Simulation summary

According to transition-state theory on HSE06-D3(BJ)//r2SCAN+rVV10, the reaction HfCl4 → HfCl3* + Cl* at a full inhibitor layer of (dimethylamino)trimethylsilane (bound by SiMe3(NMe2) + H* → SiC3H9* + C2H7N; 3.4 per nm²) on amorphous InGaZnO4 with 6.9 OH per nm² (1.16 nm² cell, gas at 10 Pa) (remark: not checked against measurements; from a constrained structure, not a true saddle; one patch of a glass that a learned potential made; the product can fall back, so it assumes a further step that takes 1 s; the slab has a lower form; with estimated vibrations) has a log10 of the site-normalized net reaction rate in s⁻¹ at 150 °C, with competing channels neglected of -22.2, a log10 of the site-normalized net reaction rate in s⁻¹ at 250 °C, with competing channels neglected of -20.6 and a log10 of the site-normalized net reaction rate in s⁻¹ at 350 °C, with competing channels neglected of -19.5.

At the r2SCAN+rVV10 level, AsMe3 adsorbed on bare Cu(111) (coverage 1.14 per nm², intact) shows a shortest adsorbate–surface As–Cu distance of 2.33 Å and a largest As-C bond length change upon adsorption of -0.019 Å.

At the scalar-relativistic LDA level, a single gas-phase pair of neutral Mn and Fe atoms (lowest electronic state found, head-on collision, by centre-of-mass energy) (remark: not checked against measurements) shows a r_min at 1 eV of 1.404 Å, a r_min at 3 eV of 1.342 Å, a r_min at 10 eV of 1.224 Å, a r_min at 30 eV of 1.079 Å, a r_min at 100 eV of 0.885 Å and a r_min at 300 eV of 0.694 Å.

According to ωB97M-V//ωB97X-D3(BJ), the gas-phase dissociation AlH3(NMe3)⁺ → AlH3 + NMe3⁺ (remark: not checked against measurements) has an energy of dissociation at 0 K of 0.46 eV.

At the transition-state theory on HSE06-D3(BJ)//r2SCAN+rVV10 with a CCSD(T) cluster correction level, the etch step (*O)2Si(CH3)2 + HF(g) + H2O(g) → (*O)SiF(CH3)2 + *OH + H2O(g) (HF breaking the Si-O back bond, with H2O as the proton's relay) on a-SiO2 with Si-CH3 species at an areal density of 4.1 nm⁻² (at the Si that starts bonded to O at 1.64, O at 1.65, C at 1.84 and C at 1.85 Å, whose 1.65 Å bond breaks, 1.45 nm² cell) (remark: r2SCAN+rVV10 missed its lab check on barriers; a lower adsorbed state, with the proton already passed, may exist; may include the release of crowding strain; one patch of a glass that a learned potential made; one site of one small amorphous model) shows a log₁₀ of the surface reaction rate constant k (s⁻¹) from the adsorbed state at 25 °C of -14.1, a log₁₀ of the surface reaction rate constant k (s⁻¹) from the adsorbed state at 250 °C of -3.5 and a log₁₀ of the surface reaction rate constant k (s⁻¹) from the adsorbed state at 600 °C of 2.0.

At the rev-vdW-DF2 level, Rh(C2H4)2Cp adsorbed on Rh(111) precovered with 1.3 (Cp) per nm² (1.57 nm² cell) shows a net atoms-in-molecules (AIM) charge of the adsorbate of -0.03 e, a work function shift upon adsorption of -0.53 eV and a harmonic ν_max of the adsorbate of 3109 cm-1.

At the r2SCAN+rVV10 level, bare α-Al2O3(0001) (remark: a thin slab's edges, which may be those of its other face) shows a valence band maximum relative to the vacuum level of -6.64 eV and a conduction band minimum relative to the vacuum level of -1.28 eV.

According to DFT-r2SCAN, the H_i-Va_C associate in cubic diamond (carbon) (charge -1, C3v symmetry, atom: the defect's H, with 1 C as neighbours) has an on-site force constant along the stiffest axis (all other atoms fixed) of 32.6 eV/Å², a second-largest eigenvalue of the single-atom Hessian (all other atoms frozen) of 6.10 eV/Å², a self-force constant along the softest principal axis with the rest of the lattice frozen of 5.98 eV/Å² and a harmonic zero-point energy difference (H minus D) of 98 meV.

At the ωB97M-V//ωB97X-D3(BJ) level, gaseous HOCl (name: hypochlorous acid) shows a contribution of chlorine 3p atomic orbitals to the molecular orbital holding the excess electron in the dissociated anion of 98 % and a root-mean-square (RMS) radius of the attached electron's orbital in the fragmented anion of 1.2 Å.

At the r2SCAN+rVV10 level, the reaction Cl* + aniline → NHPh* + HCl on Si(100)-2×1:Cl, with a single Cl on every dimer atom (1.18 nm² cell) shows a newly formed N-Si bond length in the product of 1.72 Å.

According to PBE0-D3(BJ)/SMD//B3LYP-D4, aqueous In-O scission with H3PO4 as the etching species (In(OH)F(H2O)-OIn(OH)2(H2O) cluster for In2O3) (3 further explicit waters, etchant at 1 mol/L, a path on which the metal first binds the new group) (remark: this method missed its lab check; the metal has fewer neighbors than in many solids, so may react far more easily than its film; the metal may hold too few waters; ωB97M-V's barriers on metals are below measured ones; forms with a further bridge, which can be much lower, were left out) has a largest free energy barrier at 25 °C measured from the reactants or any preceding minimum of 38.0 kJ/mol and a log10 of the pseudo-first-order Eyring rate constant per bond in s⁻¹ at 25 °C and 1 mol/L etchant of 6.1.

According to optB88-vdW//rev-vdW-DF2, the reaction H2* + Cl* → HCl* + H* on Mo/Si-terminated tetragonal MoSi2(110) (remark: the same calculation in rev-vdW-DF2 missed its lab check) has an E_act vs. separately adsorbed reactants of 1.35 eV.

According to r2SCAN+SOC + Boltzmann transport with a constant relaxation time, cubic In3La (space group Pm-3m) (r2SCAN structure) (remark: the same calculation in r2SCAN missed its lab check on Hall coefficients for a constant mean free path; the mean Hall coefficient's sign depends on the scattering that is assumed) has an ordinary Hall coefficient for ωcτ ≪ 1 at 295 K (RH < 0 for electrons) of -3.43 ×10⁻¹⁰ m³/C.

According to r2SCAN+rVV10, a free-standing (-111) film of 6 cation layers cut from monoclinic (P21/c) ZrO2 (bare, doped with 2 N for O and 1 O vacancy per 44 Å² cell, dopants in the middle layers) (remark: not checked against measurements) has a solution energy with NH3 consumed and H2O released of 3.262 eV per N and an absolute difference in vacuum-level step between the doped and undoped films of 0.24 eV.

According to r2SCAN+rVV10, MoCl5 adsorbed on a full inhibitor layer of hexanethiol (bound by HexSH → C6H13S* + ½ H2; 6.1 per nm²), less one molecule per cell, on pristine W(110) (1.48 nm² cell) (remark: not checked against measurements; it binds more strongly between the inhibitors; the adsorbed precursor is ionized, so this holds only at about one per cell; the reference layer relaxed to a lower form) has a molecular adsorption energy, E(surface + molecule) − E(surface) − E(molecule) of -1.81 eV.

At the B3LYP-D4/C-PCM level, the first intermediate in the aqueous oxidation of the Si-Ge bond of SiH2(OH)-Ge(GeH3)3 (a cluster model of SiGe) by H2O2 (3 further explicit waters, etchant at 1 mol/L, multistep oxidation; at this point: adduct) shows a Si–Ge_LG distance (LG: leaving group) of 2.446 Å.

According to transition-state theory on rev-vdW-DF2 with r2SCAN+rVV10's prefactor, a single Cu adatom on monolayer MoS2 under 1.5% of biaxial tension (remark: the same calculation in r2SCAN+rVV10 missed its lab check on barriers) has a single-path hopping rate in the most favorable direction at 25 °C of 4.6e+08 s⁻¹, a single-path hopping rate in the most favorable direction at 100 °C of 2.9e+09 s⁻¹, a single-path hopping rate in the most favorable direction at 250 °C of 2.4e+10 s⁻¹ and a single-path hopping rate in the most favorable direction at 400 °C of 7.6e+10 s⁻¹.

According to CCSD(T)//ωB97X-D3(BJ), the gas-phase dissociative ionization e⁻ + MoSF3 → MoSF2⁺ + F + 2 e⁻ (remark: not checked against measurements; some of this molecule's thresholds have a large triples correction) has a thermodynamic threshold energy at 0 K of 13.50 eV.

According to rev-vdW-DF2//r2SCAN+rVV10, an inhibitor layer of butanethiol (bound by BuSH + NH2* → C4H9S* + NH3) on aminated monoclinic HfO2(001) surface with 3.8 NH2 and 3.8 OH groups per nm² (all in bridging sites) (1.06 nm² cell) (remark: r2SCAN+rVV10 missed its lab check on layers' densities and losses; the slab has a lower form) has a ΔE_rxn per added molecule, 0 → 0.9 nm⁻² of -0.20 eV, a ΔE_rxn per added molecule, 0.9 → 1.9 nm⁻² of -0.33 eV, a ΔE_rxn per added molecule, 1.9 → 2.8 nm⁻² of -0.40 eV and a ΔE_rxn per added molecule, 2.8 → 3.8 nm⁻² of -0.48 eV.

At the r2SCAN + Boltzmann transport with a constant mean free path level, tetragonal CuHfSiAs (space group P4/nmm) (r2SCAN structure) (remark: not checked against measurements) shows a three-axis-averaged transverse orbital Δρ/ρ(0) at Bℓ = 100 T nm (ℓ the mean free path) of 2.5 %, a three-axis-averaged transverse orbital Δρ/ρ(0) at Bℓ = 1000 T nm (ℓ the mean free path) of 98 %, a longitudinal orbital MR (three-axis average, field × mean free path = 100 T nm) of 1.5 % and a longitudinal orbital MR (three-axis average, field × mean free path = 1000 T nm) of 46 %.

According to B3LYP-D4/C-PCM, the first intermediate in the aqueous cleavage of the Si-O bond of Si(OSi(OH)3)2F-OSi(OH)3 (a cluster model of SiO2) by water (helped by H3PO4) (3 further explicit waters, etchant at 1 mol/L, associative path; at this point: adduct) has a Si–O_LG distance (LG: leaving group) of 1.639 Å.

At the RPBE ΔSCF on r2SCAN+rVV10 geometries level, a surface Ru atom (bonded to 6 Al and 4 Ru, and to N of the adsorbate; 0.1 Å above the adsorbate-free surface's top heavy atom; one of 2 alike) beside adsorbed atomic N on bare RuAl(110) surface (coverage 1.00 per nm²) (remark: its lab check passed, but had no case like this) shows a Ru 3d5/2 chemical shift referenced to the substrate's own Ru 3d5/2 line of 0.68 eV.

According to rev-vdW-DF2//r2SCAN+rVV10, the etch step CCl4(g) → CCl3 (on 2 Pd) + Cl (on 3 Pd), where the CCl3 is held only through its Cl, with no bond from its C to the surface (CCl4 breaking its C-Cl bond) on pristine Pd(111) surface (1.05 nm² cell) (remark: not checked against measurements; a barrierless path may exist; a far lower form of the product probably exists; its electronic state is in doubt) has a reverse reaction barrier of 0.13 eV.

At the r2SCAN-D4//PBE0-D3(BJ) level, the gas-phase reaction Nb(NEtMe)5 → Nb(NEtMe)4 + NEtMe (remark: not checked against measurements) shows a BDE_298 of 207.4 kJ/mol.

According to DFT-r2SCAN, a Zn atom (bonded to 5 O; 3.90 Å from the defect) at an O vacancy holding one H (charge -1; as H on metal; the missing O was bonded to 3 In and 1 Zn; nearest metals In at 1.7 Å, In at 2.1 Å, In at 2.5 Å, In at 2.7 Å and Zn at 3.7 Å) in amorphous InGaZnO_x (In/Ga/Zn molar ratio 3/1/2) (remark: not checked against measurements; a learned potential made the glass; it may ionize in a larger cell; metals trap two of the electrons, and in HSE06 such forms are almost never as stable as charge +1; without the cell's charged background, about 0.2 eV higher per unit of positive charge; with the core hole its sign may differ) has a Zn 1s binding energy shift in the initial-state approximation, relative to the Zn mean in the pristine film of -0.61 eV and an initial-state zinc 1s core-electron binding energy minus that of the same atom without the defect of 0.09 eV.

According to ωB97M-V//ωB97X-D3(BJ), gaseous Mo(EtCp)(CO)2 (name: dicarbonyl(ethylcyclopentadienyl)molybdenum) has an electronic spin-state splitting E_quartet − E_doublet of 0.18 eV.

According to optB88-vdW//r2SCAN+rVV10, 3-hexyne adsorbed on Cu native-oxide surrogate, Cu2O(100) with 5.6 bridging OH per square nanometer (1.43 nm² cell) (remark: not checked against measurements) has a molecular adsorption energy, E(surface + molecule) − E(surface) − E(molecule) of -0.81 eV.

At the LAK + defect scattering theory level, Ge_Ti in orthorhombic TiSi2 (titanium disilicide) (space group Cmcm) (remark: not checked against measurements) shows a Tr(Δρ0)/(3c) (c → 0) of 54.8 μΩ cm per at.%.

According to PBEsol ΔSCF on r2SCAN+rVV10 geometries, a surface Si atom (bonded to 4 Ni and Si, and to C of the adsorbate; 0.2 Å above the adsorbate-free surface's top heavy atom) beside reacted AlMe2(OiPr) (split into C4H10AlO (on Ni and Si) and CH3 (on Si)) on bare NiSi(010), in the setting Pnma, whose b is the shortest axis (coverage 0.44 per nm²) (remark: its lab check passed, but had no case like this; the thin slab distorts; the surface is metastable, as it has a lower form; other products may be lower) has a binding energy of the Si 2p3/2 photoemission line (zero at the Fermi level, calibrated using one measured line) of 99.53 eV and a Si 2p3/2 chemical shift referenced to the substrate's own Si 2p3/2 line of -0.24 eV.

At the r2SCAN + a Boltzmann size-effect model level, CaNi2Ge2 (space group I4/mmm) ((101) top surface, current in that plane and perpendicular to [010], single crystal with fully diffuse surfaces) (remark: not checked against measurements; its bulk resistivity comes from a calculation that missed its lab check) shows a thin-film resistivity at 295 K and 5 nm thickness of 28.0 μΩ·cm, a thin-film resistivity at 295 K and 10 nm thickness of 22.2 μΩ·cm and a thin-film resistivity at 295 K and 20 nm thickness of 19.3 μΩ·cm.

At the r2SCAN+rVV10 level, the reaction Y-O + H2O → Y-OH + H-O of one molecule with one Y-O bond in amorphous phase of Y2O3 (at one 2.49 Å bond picked as typical, with the attacked Y bonded to 5 O, and the leaving O to 4 Y at angles of 102°, 114° and 115° to the bond, in the product) (remark: a learned potential made the glass; other bonds change too; the molecule falls apart with no barrier; the attacked bond doesn't fully break) shows an internuclear distance r between the attacked yttrium and the leaving oxygen of 2.96 Å, a distance between the attacked Y and the O of the molecule of 2.49 Å, a distance between the O of the molecule and the transferred H of 1.53 Å and an interatomic distance between the departing O and the migrating H of 0.99 Å.

According to DFT-r2SCAN, an In atom (bonded to 5 O; 3.22 Å from the defect) at an O vacancy (charge +2; the missing O was bonded to 3 In and 1 Ga; nearest metals In at 2.0 Å, In at 2.4 Å, In at 2.7 Å, Ga at 2.9 Å and In at 3.2 Å) in amorphous InGaZnO_x (In/Ga/Zn molar ratio 4/2/3) (remark: not checked against measurements; a learned potential made the glass; without the cell's charged background, about 0.2 eV higher per unit of positive charge; with the core hole its sign may differ) has an In 1s binding energy shift in the initial-state approximation, relative to the In mean in the pristine film of -0.01 eV and an initial-state indium 1s core-electron binding energy minus that of the same atom without the defect of -0.08 eV.